Simulation summary

Pd8Cu2S in Immm by DFT-r2SCAN => d_NN(Pd–S) 2.28 Å, distance between nearest palladium atoms 2.66 Å, d_NN(Pd–Cu) 2.68 Å
SnN7H16Se3 in P-1 by r2SCAN+rVV10 => d_NN(N–H) 1.02 Å, d_NN(H–Se) 2.33 Å, d_NN(Sn–Se) 2.48 Å
YAg3Cl6 in R-3 by r2SCAN+rVV10 => d_NN(Ag–Cl) 2.63 Å, d_NN(Y–Cl) 2.64 Å
C16H22CuN4O10 in P-1 by r2SCAN+rVV10 => d_NN(H–O) 0.97 Å, d_NN(N–H) 1.02 Å, d_NN(H–C) 1.08 Å, d_NN(C–O) 1.25 Å, d_NN(N–C) 1.33 Å, d_NN(Cu–O) 1.92 Å
LiInSbS4 in Imma by DFT-r2SCAN => d_NN(Li–S) 2.41 Å, d_NN(In–S) 2.61 Å, d_NN(Sb–S) 2.63 Å
TlPaGeO5 in C2/c by DFT-r2SCAN => d_NN(Ge–O) 1.76 Å, d_NN(Pa–O) 2.12 Å, d_NN(Tl–O) 2.67 Å
Ca2Au5Sn in I4mm by DFT-r2SCAN => d_NN(Au–Sn) 2.73 Å, d_NN(Ca–Au) 3.11 Å
FeNiRhZn in F-43m by DFT-r2SCAN => d_NN(Fe–Ni) 2.53 Å, d_NN(Fe–Rh) 2.53 Å, d_NN(Ni–Zn) 2.53 Å